Calculated properties

LiNbSO (C2/m) by SOGGA (remark: doubtful: it includes the strain energy of another functional's geometry) → energy of mixing from LiNbO2 and LiNbS2 in the P63/mmc structure 147.9 meV/atom